* Cu2Sb3 (space group R-3c, No. 167): r²SCAN imaginary dielectric function ε2 (interband only) at 3 eV 8.3, imaginary dielectric function ε2 (interband only) at 5 eV 5.4
* Hf3Rh2Ga3 (space group P-62m, No. 189): r²SCAN imaginary dielectric function ε2 (interband only) at 0.5 eV 63, imaginary dielectric function ε2 (interband only) at 0.75 eV 41, imaginary dielectric function ε2 (interband only) at 1 eV 39, imaginary dielectric function ε2 (interband only) at 1.25 eV 42, imaginary dielectric function ε2 (interband only) at 1.5 eV 31, imaginary dielectric function ε2 (interband only) at 2 eV 25
* La2RhPd3Sb4 (space group P-4m2): r²SCAN imaginary dielectric function ε2 (interband only) at 3 eV 11, imaginary dielectric function ε2 (interband only) at 5 eV 8.9
* MgTa4Ru5 (space group P4/mmm, No. 123): r²SCAN imaginary dielectric function ε2 (interband only) at 3 eV 27, imaginary dielectric function ε2 (interband only) at 5 eV 13
* Ca4GeSb (space group P4/mmm, No. 123): r²SCAN imaginary dielectric function ε2 (interband only) at 0.5 eV 0.29, imaginary dielectric function ε2 (interband only) at 0.75 eV 0.03, imaginary dielectric function ε2 (interband only) at 1 eV 0.09, imaginary dielectric function ε2 (interband only) at 1.25 eV 1.2, imaginary dielectric function ε2 (interband only) at 1.5 eV 3.2, imaginary dielectric function ε2 (interband only) at 2 eV 3.7
* Ru2ZrAl (space group Fm-3m): r²SCAN imaginary dielectric function ε2 (interband only) at 3 eV 11, imaginary dielectric function ε2 (interband only) at 5 eV 15
* HfPd2Bi (space group P4/mmm): r²SCAN imaginary dielectric function ε2 (interband only) at 3 eV 17, imaginary dielectric function ε2 (interband only) at 5 eV 11
* Ta3InC (space group Cmcm): r²SCAN imaginary dielectric function ε2 (interband only) at 0.5 eV 45, imaginary dielectric function ε2 (interband only) at 0.75 eV 35, imaginary dielectric function ε2 (interband only) at 1 eV 33, imaginary dielectric function ε2 (interband only) at 1.25 eV 31, imaginary dielectric function ε2 (interband only) at 1.5 eV 25, imaginary dielectric function ε2 (interband only) at 2 eV 21
* HfTaC (space group P3m1, No. 156): r²SCAN imaginary dielectric function ε2 (interband only) at 3 eV 13, imaginary dielectric function ε2 (interband only) at 5 eV 9.4
* Ag3As (silver arsenide) (space group I4/mmm, No. 139): r²SCAN imaginary dielectric function ε2 (interband only) at 3 eV 9.1, imaginary dielectric function ε2 (interband only) at 5 eV 7.0
* Nb6CrGa (space group Pm-3): r²SCAN imaginary dielectric function ε2 (interband only) at 0.5 eV 118, imaginary dielectric function ε2 (interband only) at 0.75 eV 74, imaginary dielectric function ε2 (interband only) at 1 eV 63, imaginary dielectric function ε2 (interband only) at 1.25 eV 63, imaginary dielectric function ε2 (interband only) at 1.5 eV 52, imaginary dielectric function ε2 (interband only) at 2 eV 27
* La4AuTe2Se (space group P2/m, No. 10): r²SCAN+rVV10 imaginary dielectric function ε2 (interband only) at 0.5 eV 41, imaginary dielectric function ε2 (interband only) at 0.75 eV 31, imaginary dielectric function ε2 (interband only) at 1 eV 20, imaginary dielectric function ε2 (interband only) at 1.25 eV 15, imaginary dielectric function ε2 (interband only) at 1.5 eV 11, imaginary dielectric function ε2 (interband only) at 2 eV 4.5
* BaAg3Sb2 (space group P-3m1, No. 164): r²SCAN+rVV10 imaginary dielectric function ε2 (interband only) at 3 eV 12, imaginary dielectric function ε2 (interband only) at 5 eV 6.6
* Ag4SbS4 (space group Cmcm): r²SCAN imaginary dielectric function ε2 (interband only) at 3 eV 5.6, imaginary dielectric function ε2 (interband only) at 5 eV 6.9
* YB2C (space group Pbam, No. 55): r²SCAN imaginary dielectric function ε2 (interband only) at 3 eV 5.7, imaginary dielectric function ε2 (interband only) at 5 eV 7.9
* Ti5Sn2C3 (space group R-3m, No. 166): r²SCAN imaginary dielectric function ε2 (interband only) at 3 eV 14, imaginary dielectric function ε2 (interband only) at 5 eV 10